{"formula": "2H-AlN", "case": "at 2 GPa", "xc": "MEAM (force field)", "lowest zone-centre optic mode frequency (negative when imaginary) [1/cm]": 195.6}